CoGa2S4 [I-4], neutral S vacancy, S-rich / r2SCAN / E_f: 3.12 eV